At the RPBE level, Al substituting for Cu at the Σ5 (310)[001] symmetric tilt grain boundary in θ-CuAl2 (1.1 solute atoms per nm²) (remark: not checked against measurements; may include another fault beside the boundary; the solute's site lies off the boundary plane) shows a segregation energy from the same sort of site in bulk CuAl2 (negative if bound) (most stable site) of -0.01 eV.